[r2SCAN+D4+SOC] In2GaAlSe6 (C2/c), (001) surface, 7.9 Å film (remark: doubtful: it includes the strain energy of another functional's geometry): surface energy γ = 0.50 J/m^2
[r2SCAN] orthorhombic V4NiGa(100) (Cmmm), film 3.9 angstroms in thickness: surface energy γ = 2.41 J/m^2
[SevenNet-l3i5 (machine-learned potential)] monoclinic PtSbAs(001) (P2_1/c), film 6.3 angstroms in thickness: surface energy γ = 0.58 J/m^2
[r2SCAN] orthorhombic Pt5Al(010) (Cmmm), film 5.8 angstroms in thickness: surface energy γ = 1.81 J/m^2
[BEEF-vdW] monoclinic MgRuGa2(010) (P2_1/c), film 3.7 angstroms in thickness (remark: doubtful: it includes the strain energy of another functional's geometry): surface energy γ = 1.24 J/m^2
[PET-MAD-S 1.6 (machine-learned potential)] MgPd3Cu2 (P-3m1), (10-10) surface, 3.7 Å film: surface energy γ = 1.75 J/m^2
[PET-OMAD-S (machine-learned potential)] hexagonal SnAs(10-10) (P6_3/mmc), film 3.4 angstroms in thickness: surface energy γ = 0.55 J/m^2
[HSE06] HgZn4S3Se2 (Imm2), (100) surface, 7.9 Å film: surface energy γ = 0.35 J/m^2
[LDA] monoclinic InAlBSb3(010) (Cm), film 8.3 angstroms in thickness (remark: doubtful: it includes the strain energy of another functional's geometry): surface energy γ = 0.59 J/m^2
[PBEsol] orthorhombic Mn6Rh5Pd(010) (Cmmm), film 12.7 angstroms in thickness: surface energy γ = 2.23 J/m^2
[r2SCAN] rhombohedral La2RhSe(11-20) (R-3m), film 4.1 angstroms in thickness: surface energy γ = 0.84 J/m^2
[PET-OMat-S (machine-learned potential)] TaRu2 (I41/amd), (001) surface, 6.0 Å film: surface energy γ = 2.60 J/m^2